First-principles data

rhombohedral strontium telluride (SrTe) (R3m, rhombohedral) by PBEsol on HSE06 bands+SOC -> μn (directional avg., T = 300 K) 38.17 cm² V⁻¹ s⁻¹, 300 K electron mobility parallel to the basal plane 43.48 cm² V⁻¹ s⁻¹, electron mobility (∥ c, 300 K) 27.57 cm² V⁻¹ s⁻¹, hole mobility at 300 K averaged over x, y and z 31.65 cm² V⁻¹ s⁻¹, basal-plane μp at 300 K 28.99 cm² V⁻¹ s⁻¹, c-axis hole mobility at 300 K 36.98 cm² V⁻¹ s⁻¹